DFT results

rev-vdW-DF2 gives 5-atom Bi cluster on H-covered Si(100)-(2×1), each dimer atom bearing one H (lowest total energy among the structures sampled, no cluster-surface reaction) (remark: the same calculation in r2SCAN+rVV10 missed its lab check) a binding energy per atom against free atoms (positive if bound) of 2.24 eV.

HSE06+D3(BJ)//r2SCAN+rVV10 gives 4-atom iridium cluster on an unsupported MoS₂ monolayer with one out of 16 upper-layer S atoms missing (lowest total energy among the structures sampled, no cluster-surface reaction) (remark: the same calculation in r2SCAN+rVV10 missed its lab check) a binding energy per atom against free atoms (positive if bound) of 5.21 eV.

rev-vdW-DF2 predicts that Ni 2-mer on monolayer hexagonal BN (lowest total energy among the structures sampled, no cluster-surface reaction) (remark: the same calculation in r2SCAN+rVV10 missed its lab check; the program warned about an electronic state) has a binding energy per atom against free atoms (positive if bound) of 1.84 eV.

HSE06+D3(BJ)//r2SCAN+rVV10 gives a 2-atom Ir cluster on α-cristobalite SiO2(101) with 4.9 Si-H per nm² (lowest form found, including any reaction with the surface) (remark: the same calculation in r2SCAN+rVV10 missed its lab check; it reacts with the surface, and a lower structure may well be missing) a binding energy per atom against free atoms (positive if bound) of 4.33 eV.